Calculations on VTaSe5 (No. 6) with DFT (PBE) yield a density of 4.339 g/cm³, a mean distance to the nearest neighbour of 2.314 Å, a lattice constant a of 7.265 Å, a lattice constant b of 3.917 Å, a lattice constant c of 9.050 Å and a β of the conventional cell of 111.4 °.